First-principles data

| compound | space group | theory | average distance from the Sn site to its 10 nearest neighbors [Å] |
|---|---|---|---|
| monoclinic Au₂SnCuIn₂ | C2, monoclinic | DFT-PBEsol | 3.030 |